Calculated properties

Compound & Space group & System & Method & Remark & Result \\
\hline
Ge & - & atomically thin sheet & GFN1-xTB (tight binding) & without LO-TO splitting & highest phonon wavenumber at q = 0 (without LO–TO splitting) 324 cm^-1 \\
NaNbS$_2$ & P6$_3$/mmc & -2.25% biaxial strain in the (0001) plane & DFT-PBE & - & strain perpendicular to the (0001) plane 1.382 % \\
antifluorite Li2Te & Fm-3m & - & PBE+D3 & - & frequency of the lowest Γ-point optical mode (negative values denote imaginary frequencies) 267.9 cm^-1 \\
CdZn$_3$S$_2$Te$_2$ & Amm2 & Imm2 order & PET-MAD-S 1.6 (machine-learned potential) & - & configurational energy (Cmm2 ordering taken as zero) 2.816 meV per atom \\